Computed values

Compound & Symmetry & Case & Functional & Remark & Result \\
\hline
amorphous mixed oxide of indium, gallium and zinc in the atomic proportions 3:1:1 & - & O atom (of a hydroxyl; neighbours In at 2.18 Å (which has 6 O), In at 2.23 Å (5 O), In at 2.32 Å (5 O); H at 0.998 Å; 1.0 Å from the defect) at interstitial H (charge +1; as a hydroxyl; nearest metals In at 2.6 Å, Ga at 2.7 Å, In at 2.7 Å, In at 2.9 Å and In at 3.0 Å) & r2SCAN with half a core hole & such values missed their lab check; a learned potential made the glass & change in oxygen K-edge X-ray absorption onset energy from that of the same atom without the defect 1.99 eV; O K-edge XAS centroid shift vs. the same atom in the defect-free structure 1.41 eV \\
Ge(100) 2×1 with both atoms of every dimer bearing one Br & - & etch step (*Ge)2(*GeBr)GeBr + Cl(g) → (*Ge)2GeBrCl + *GeBr• (Cl• breaking the Ge-Ge dimer bond), surface area of 1.28 nm² per cell & r2SCAN+rVV10 & its electronic state is in doubt & ZPVE correction to the energy barrier measured from the first point of the pathway -0.01 eV \\
β-Si3N4(0001) with 6.0 NH2 and 6.0 NH per nm² & - & band of the antisymmetric N-H stretch of hydrogen-bonded NH2 bonded to Si (one mode per cell) at the reacting site after the step N-H* + Si(nPr)(OMe)3 → N-Si(nPr)(OMe)2* + MeOH, 1.5 nm² cell & r2SCAN+rVV10 & not checked against measurements; the product may have lower forms & IIR per cell (E ⊥ surface) 12 km/mol \\
unsupported 6-cation-layer (111) slab cleaved from ferroelectric o-ZrO2 (Pca21) & - & polar axis along c, 1×2 cell of 92 Å² with 2 Y on Zr sites in the middle layers, 1 O vacancy, and 2 each of OH⁻ added on the positive face and H⁺ on the negative face & PBEsol on r2SCAN+rVV10 geometries & not checked against measurements & solution energy E_sol with respect to C-type Y2O3 and monoclinic ZrO2 0.441 eV per Y \\
hydroxylated α-cristobalite SiO2(101) with 4.9 single silanols per nm² & - & etch step (*O)3Si(OH) + HF(g) + NH3(g) → (*O)2SiF(OH) + *OH + NH3(g) (HF breaking the Si-O back bond, with NH3 as the proton's relay), surface area of 1.63 nm² per cell & HSE06-D3(BJ)//r2SCAN+rVV10 & r2SCAN+rVV10 missed its lab check on barriers; a barrierless path may exist; a better way to the gas may need less; a higher saddle may lie on the way; other bonds change too; the saddle covers only a later part of the step & maximum energy climb along the path through desorption, from any state to a later one 1.82 eV \\
tetragonal (P42/nmc) ZrO2 with Zn on 6.25% of the cation sites and Mo on 6.25% of the cation sites & - & stress-free, one quasi-random Zr28Zn2Mo2O64 cell & r2SCAN+rVV10 & the tetragonal cell is distorted, and is tetragonal only on average & Zn effective coordination number 4.6; average bond length of Zn 2.059 Å; Zr effective coordination number 6.6; average bond length of Zr 2.146 Å; Mo effective coordination number 4.1; average bond length of Mo 1.811 Å \\
P at the Cu(111)/TiN(111) coincidence interface with Ti-terminated TiN & - & interfacial solute density of one atom per 0.66 nm², 4:3 surface cells in coincidence at 30°, TiN side strained by -2.4% and -2.4% & GGA-PBEsol & not checked against measurements; an idealized interface, with no sites tried inside the TiN & E_seg at the most favorable segregation site, relative to a substitutional site in bulk Cu (negative if bound) -0.88 eV \\
BH3 adsorbed on the Pt(111) surface & - & - & detailed balance with unit sticking on rev-vdW-DF2 & this method missed its lab check on binding energies & log10 of the rate constant for desorption in s⁻¹ at 200 °C -9.1; log10 of the rate constant for desorption in s⁻¹ at 300 °C -4.6; log10 of the rate constant for desorption in s⁻¹ at 400 °C -1.5 \\
amorphous mixed oxide of indium, gallium and zinc in the atomic proportions 2:1:3 & - & Zn atom (neighbours O at 1.98, 2.00, 2.17 and 2.18 Å; H at 1.67 Å; nearest metal Zn at 2.64 Å; 1.67 Å from the defect) at an O vacancy with one H 2.6 Å away (charge -1; as H on metal; the missing O was bonded to 3 In and 1 Zn; the metals nearest to the vacant site are In at 1.8 Å, Zn at 2.3 Å, In at 2.3 Å, In at 2.6 Å and Zn at 2.8 Å) & r2SCAN meta-GGA & such values missed their lab check; a learned potential made the glass; it may ionize in a larger cell; metals trap two of the electrons, and in HSE06 such forms are almost never as stable as charge +1 & ⁶⁷Zn quadrupolar coupling constant C_Q 11.6 MHz; EFG tensor asymmetry 0.30 \\
amorphous InGaZnO4 cooled from the melt at 3 K/ps & - & Ga atom (with a share of the trapped electrons; neighbours O at 1.83 and 1.90 Å; H at 1.65 Å; nearest metal In at 2.86 Å; 1.37 Å from the defect) at an O vacancy with one H 2.3 Å away (charge -1; as H on metal; the missing O was bonded to 2 In and 1 Ga; the metals nearest to the vacant site are Ga at 1.4 Å, In at 1.8 Å, In at 2.2 Å, Ga at 3.3 Å and Zn at 3.5 Å) & LAK on r2SCAN geometries & such values missed their lab check; a learned potential made the glass; metals trap two of the electrons, and in HSE06 such forms are almost never as stable as charge +1 & C_Q (e²qQ/h) of ⁷¹Ga 11.7 MHz; EFG tensor asymmetry 0.51 \\
baddeleyite (ZrO2) & - & interstitial Zr (Zr_i), net magnetization 0 μB (q = 0), 1 μB (q = -1), metastable geometry for q = 0 & DD-r2SCAN & a lower electronic state was found; the carrier changes its orbital on the way; one vibration describes it poorly; from an extrapolated curve; such barriers missed their lab check, and real ones can be far lower & ΔEb for electron capture, q = 0 (classical, from potential energy curves along the configuration coordinate) 0.07 eV; electron capture barrier from Marcus theory (initial charge state 0) 0.01 eV \\
polar Pca2₁ phase of ZrO2 doped with C on 1.56% of anion sites and compensated by vacancies on 1.56% of O sites & - & Zr32CO62 cell at zero stress, coherent polarization reversal in which polar layers become spacers and vice versa & r2SCAN+rVV10 & this method missed its lab check; real films switch at far lower fields & theoretical intrinsic coercivity from the steepest slope of the polarization-reversal path, forward 6.4 MV/cm; homogeneous-switching coercive field from the path's steepest slope, backward 5.3 MV/cm \\
antipolar orthorhombic (Pbca) ZrO2 doped with 6.25 cat.% Ga, charge-compensated by oxygen vacancies on 1.56% of the O sites & - & epitaxially strained to the (001) plane of the polar phase at -1% biaxial strain, in its own lowest-energy orientation, single Zr30Ga2O63 SQS & HSE06 on r2SCAN+rVV10 geometries & not checked against measurements & computed bandgap energy (counting any defect levels) 5.26 eV \\
inward diffusion of F at the Si/Ti-terminated C54-TiSi2(131) surface & - & axes a < b < c, the most weakly bound atom of an adsorbed layer of 5.4 F atoms/nm² (4 per cell), with the others left on the surface, from its most stable site up to 2.15 Å deep to that 2.15 to 4.3 Å deep & RPBE on rescaled rev-vdW-DF2 geometries & not checked against measurements; the saddle leads to a state with a displaced host atom; not the effective barrier, as the route passes a lower minimum that would trap the atom & transition-state energy relative to the initial state, excluding zero-point energy 1.82 eV \\
Cl diffusion along the Σ11 (113)[1-10] symmetric tilt grain boundary in bcc Mo & - & - & RPBE & the same calculation in r2SCAN missed its lab check & Q = E_f + Em along [1-10] (E_f = 0 if no defect must form) 0.87 eV; Q = E_f + Em along [33-2] (E_f = 0 if no defect must form) 3.36 eV; activation energy difference relative to bulk diffusion, along the easiest direction -2.12 eV; effective boundary activation energy with segregation, Qgb + E_seg, minus the bulk activation energy (lowest-Q direction) -4.33 eV \\
α-Ga2O3 & R-3c & S on O's site, neutral, 1e20 defects/cm³ & PBEsol (partly with r2SCAN force constants) + T-matrix and Boltzmann transport & the same calculation in r2SCAN missed its lab check & lattice thermal conductivity perpendicular to the c axis at room temperature 13.5 W/(m·K); lattice thermal conductivity along the c axis at room temperature 14.1 W/(m·K) \\
near-interface Si dangling bond with three Si back-bonds at SiO2/Si(001) in model 3 & - & 0.8 Å into the Si from interface 2, total charge 0, reaction: Si• + HCl → Si-Cl + H & r2SCAN meta-GGA & one path at one site in one model; may include a change elsewhere in the stack; not checked against measurements & reaction energy for infinitely separated reactants and products 1.16 eV \\
interstitially incorporated Co in amorphous Ga2O3 & - & +2 charge state, Fermi level at the middle of the gap, averaged over supercells using the most stable site in each & DD-PBE0 on r2SCAN geometries & not checked against measurements; a learned potential made the glass; this method may prefer other sites & solution energy with a gas-phase Co atom as reference -5.99 eV \\
baddeleyite-type HfO2 & - & Zr–Ti defect pair (Zr_Hf–Ti_Hf), charge -1, spin 1/2, about C1 symmetry, nucleus: O with 2 Hf at 2.00 to 2.09 Å and 1 Ti at 2.05 Å, 2.05 Å from the atom with the most spin & r2SCAN on HSE06 geometries & - & ¹⁷O CQ 0.82 MHz; Voronoi atomic spin population ρ 0.018 electrons \\
corundum (Al2O3) & - & Ga–C defect pair (Ga_Al–C_O), defect charge of +2 & r2SCAN meta-GGA & - & Q_O (Bader, single atom at r = 2.1 Å from the defect centre) -1.40 e; Q_O (Bader, single atom at r = 2.2 Å from the defect centre) -1.39 e; Q_Al (Bader, single atom at r = 2.4 Å from the defect centre) 2.49 e; O Bader charge averaged over 2 atoms located 2.4 Å from the center of the defect -1.59 e; Q_O (Bader, single atom at r = 2.5 Å from the defect centre) -1.61 e; Al Bader charge averaged over 2 atoms located 2.6 Å from the center of the defect 2.50 e \\
rock-salt MgO & - & Fe_i diffusion, path: the lowest for long-range travel, charge 0 & r2SCAN meta-GGA & a rival form or path lies close; the supercell may bias an open shell's anisotropy; a doubtful electronic state; it may have changed its form; not checked against measurements & minimum hopping barrier among orientations at ε_biaxial = +2% in the (001) plane 0.317 eV; migration energy at +1% strain under uniaxial stress along [110], most favorable orientation 0.235 eV \\
zinc-blende ZnSe & #216 & H–N defect pair (H_i–N_Se), ground-state configuration in each charge state & HSE06 hybrid DFT & not checked against measurements & relaxation volume of the defect with charge 0 -11.1 Å3; slope of the defect formation energy versus biaxial strain in the (001) plane (tensile positive) for charge state 0 37 meV/%; strain derivative of the defect formation energy for uniaxial stress along [110] (tensile strain positive), charge state 0, minimum over defect orientations -2 meV/%; rate of change of the formation energy with uniaxial-stress tensile strain along [110], q = 0, highest value over orientations 39 meV/% \\
diamond cubic Si & - & Fe–Al defect pair (Fe_i–Al_Si), spin-polarized, total moment 4 μB at charge state +1 and 3 μB at charge state 0 & DD-r2SCAN & - & (+/0) charge transition level above the VBM 0.14 eV; donor ionization energy (+/0) 1.01 eV \\
intermediate in the aqueous cleavage of the W-N bond of WO2(OH)-NHWO2OH (a cluster model of the oxidised surface of a nitride of W) by HF2⁻ & - & 3 further explicit waters, etchant at 1 mol/L, a path on which the metal first binds the new group; at this point: with the bond whole and a new group other than water on the metal & ωB97M-V/SMD//B3LYP-D4 & - & Wiberg bond index (WBI) for the W-N bond to the departing group 0.47; intrinsic atomic orbital (IAO) charge on the W center 2.08 e; IAO charge on the leaving N -0.93 e; WBI of the newly formed W–F bond 0.46 \\